rVV10 run on rhombohedral Cd₃GeI₈ (R3̄m, #166), -0.5% biaxial strain in the (0001) plane finished: energy relative to the unstrained cell = 0.268 meV/atom, mean in-plane stress, positive in tension = -0.235 GPa
HSE03 run on RbLiHgF6 (P312) finished: density of states within about 0.2 eV of the Fermi level = 1.032 states/eV per atom
HSE06 run on La2NCl (R-3m) finished: calculated band gap = 0.0 eV
M06-2X run on trigonal Al₄P₂AsSb (P3m1, #156), on the lattice of Ga4P2AsSb finished: calculated smallest direct gap = 3.187 eV
PET-MAD-S 1.6 (machine-learned potential) run on orthorhombic Sc₂ZnCdSn₂ (Amm2, #38) (remark: doubtful: the cell and its end members may not have kept one structure) finished: energy of mixing from ScZnSn and ScCdSn in the P63/mmc structure = 22.42 meV/atom
PBEsol run on trigonal HfWGaC (P3̄m1, #164) finished: elastic constant C33 = 301.0 GPa, elastic constant C44 = 146.2 GPa, Poisson's ratio (Hill average) = 0.240, longitudinal speed of sound in a polycrystal = 5.148 km/s, transverse speed of sound in a polycrystal = 3.012 km/s, elastic Debye temperature = 408.8 K
PBEsol run on VRu2Zn (P4/mmm) finished: elastic Debye temperature = 428.0 K
PBEsol run on cubic TaNbWMo (F4̄3m, #216) finished: formation energy = -0.1 eV/atom
r2SCAN run on Cs6OSe2 (P-3m1), on the lattice of Cs6OPo2 (remark: without LO-TO splitting) finished: highest zone-center phonon frequency = 211 cm-1
r2SCAN run on tetragonal Al₄PAs₂Sb (P4̄m2, #115) finished: mean electron effective mass = 0.31 m_e
PBEsol run on Sc2Rh4ZnGa (P4/mmm) finished: formation energy = -0.9 eV/atom
PBEsol run on rocksalt lutetium monoselenide (Fm3̄m, #225) finished: density of states within about 0.4 eV of the Fermi level = 0.454 states/eV per atom, highest zone-centre vibration of the computed cell = 191.6 cm⁻¹
r2SCAN run on tetragonal CuAl₂AsTe₂ (I4̄m2, #119) finished: calculated band gap = 1.2 eV
HSE06 run on trigonal PtAl₅ (P3̄m1, #164) finished: volume = 16 Å³/atom
HSE06 run on tetragonal Y₄Al₂O (I4/mmm, #139), on the lattice of Y4In2O (remark: doubtful: the average over energy may be far from the value at the Fermi level itself, and can even change the other way) finished: density of states within about 0.2 eV of the Fermi level = 0.247 states/eV per atom
MS-PBEl run on orthorhombic W₂GeSi₃ (Amm2, #38) finished: density of states within about 0.2 eV of the Fermi level = 0.104 states/eV per atom
rMS-RPBEl run on tetragonal Ti₂Pt₂Au₂InAl (P4̄m2, #115) finished: volume = 17 Å³/atom
HISS run on monoclinic BaZnSn (C2/m, #12) finished: density of states within about 0.2 eV of the Fermi level = 0.110 states/eV per atom
PBEsol run on tetragonal MgIn₂GeN₄ (I4̄2m, #121), -1% biaxial strain in the (100) plane finished: lowest optical phonon at the zone centre (negative if imaginary) = 138.7 cm⁻¹
LDA run on cubic TiRhAs (F4̄3m, #216) finished: bulk modulus = 184 GPa
HSE06 run on rhombohedral ZnGa₄P₄S (R3m, #160), +1.5% biaxial strain in the (11-20) plane finished: calculated band gap = 2.2 eV
PBEsol run on tetragonal MgRh₂PtB (P4/mmm, #123) finished: formation energy = -0.5 eV/atom
PET-MAD-S 1.6 (machine-learned potential) run on tetragonal Ru₂Al₃ (I4/mmm, #139), +1.12% shear strain between [100] and [001] finished: lowest optical phonon at the zone centre (negative if imaginary) = 151.3 cm⁻¹
sX-LDA run on monoclinic Na₂H₂ClF₃ (Pm, #6) finished: calculated band gap = 5.5 eV
r2SCAN run on monoclinic Sr₂SbAs₅ (Cm, #8) finished: mean distance from Sb to its 2 nearest neighbours = 2.603 Å, mean distance from As to its 2 nearest neighbours = 2.474 Å
PBEsol run on orthorhombic V₃Cu (Cmmm, #65), on the lattice of V3Pd finished: phonon-limited resistivity at 300 K = 40 μΩ cm
rVV10 run on rhombohedral Ta₂CoAl₃ (R3̄m, #166) finished: volume = 15 Å³/atom
EV93 run on monoclinic Cd₂HfO₄ (C2/m, #12) finished: mean electron effective mass = 0.32 m_e
SCAN+rVV10 run on tetragonal La₃Zn₂Ga (P4/mmm, #123) finished: density of states within about 0.4 eV of the Fermi level = 0.873 states/eV per atom
HSE06 run on trigonal Sn₂GeSi₅ (P3m1, #156), -1.6% biaxial strain in the (0001) plane (remark: doubtful) finished: calculated smallest direct gap = 0.386 eV
r2SCAN+SOC run on tetragonal CdY₂ScC (P4/mmm, #123) finished: volume = 22 Å³/atom
r2SCAN+D3(BJ)-ATM run on Pt2CuGa (Fm-3m) finished: formation energy = -0.5 eV/atom